{"formula": "BaBF4I", "sg": "F-43m, no. 216", "xc": "PET-MAD-S 1.6 (machine-learned potential)", "lowest ω_opt(Γ) (< 0 if imaginary) [cm⁻¹]": 44.62}
{"formula": "Ca3CTe", "sg": "Pm-3m", "xc": "TPSS", "lowest ω_opt(Γ) (< 0 if imaginary) [cm⁻¹]": 70.59}
{"formula": "ordered In0.5Ga0.5Se", "sg": "P-3m1, no. 164", "case": "ε_biax = -2.4% in the (0001) plane", "xc": "PET-OMAD-S+D3(BJ) (machine-learned potential)", "lowest ω_opt(Γ) (< 0 if imaginary) [cm⁻¹]": 21.52}
{"formula": "ZrTiO4", "sg": "C2/m", "xc": "DFT-r2SCAN", "lowest ω_opt(Γ) (< 0 if imaginary) [cm⁻¹]": 110.3}
{"formula": "PbMgS2", "sg": "R3m, no. 160", "xc": "PET-MAD-S 1.6 (machine-learned potential)", "lowest ω_opt(Γ) (< 0 if imaginary) [cm⁻¹]": -28.14}
{"formula": "Y2Ge2O5", "sg": "P-3m1, no. 164", "xc": "rev-vdW-DF2", "lowest ω_opt(Γ) (< 0 if imaginary) [cm⁻¹]": -189.9}
{"formula": "ordered Li3SeCl0.5I0.5", "sg": "P4/mmm, no. 123", "xc": "MACE-MPA-0 (machine-learned potential)", "lowest ω_opt(Γ) (< 0 if imaginary) [cm⁻¹]": -171.2}
{"formula": "TiW", "sg": "Cmmm, no. 65", "case": "+3.6% [001] uniaxial strain, lateral dimensions fixed", "xc": "EAM (force field)", "lowest ω_opt(Γ) (< 0 if imaginary) [cm⁻¹]": 79.82}